DFT results

## film of hexagonal TaSi$_{2}$(0001) on orthorhombic FeP$_{2}$(010)
r²SCAN+rVV10 results
remark: this method failed a lab check: work of separation
work of separation (WoS): 2.73 J/m2

## film of hexagonal MnSb(10-11) on trigonal CaZn$_{2}$P$_{2}$(0001)
r²SCAN+rVV10 results
remark: this method failed a lab check: work of separation
work of separation (WoS): 1.27 J/m2